DFT results

Compound  Symmetry  Theory  Result
kesterite ZnCu2GeS4  I-4  Boltzmann equation in r2SCAN  coherence fraction κC/(κP + κC) at 300 K from r2SCAN BTE calculations 2.00 %; highest-to-lowest directional ratio of lattice thermal conductivity κl at 300 K obtained by solving the BTE with r2SCAN force constants 1.02; 300 K lattice thermal conductivity (LTC) in the lowest-κ direction from r2SCAN Boltzmann transport calculations 8.15 W m-1 K-1; mean ratio of phonon line width to phonon frequency at 300 K (DFT-BTE, r2SCAN) 2.90 %; isotropic average of the lattice thermal conductivity tensor at 300 K (Boltzmann transport, r2SCAN meta-GGA) 8.24 W m-1 K-1
monoclinic ordered Cs2SnBr1.5Cl4.5  Cm  Boltzmann equation in r2SCAN  coherence fraction κC/(κP + κC) at 300 K from r2SCAN BTE calculations 33.74 %; highest-to-lowest directional ratio of lattice thermal conductivity κl at 300 K obtained by solving the BTE with r2SCAN force constants 2.15; 300 K lattice thermal conductivity (LTC) in the lowest-κ direction from r2SCAN Boltzmann transport calculations 0.20 W m-1 K-1; mean ratio of phonon line width to phonon frequency at 300 K (DFT-BTE, r2SCAN) 7.14 %; orientationally averaged κ_lat at 300 K from r2SCAN 0.32 W m-1 K-1